First-principles data

When Zn6Ca5Ba (space group Cmmm) is calculated with r2SCAN, the average Bader volume of Ba is 28.5 Å3, the average Bader volume of Ca is 15.9 Å3 and the average Bader volume of Zn is 33.9 Å3.

When Pd3Sc2Si4 (space group Cmce) is calculated with r2SCAN, the plasma energy is 2.83 eV, the √⟨v_F²⟩ is 3.33 ×10⁵ m/s, the ρ0λ product is 22.4 ×10⁻¹⁶ Ω m², the ħω_p,min is 2.73 eV, the highest plasma frequency ωp in any direction is 2.88 eV and the best-axis ρλ is 21.8 ×10⁻¹⁶ Ω m².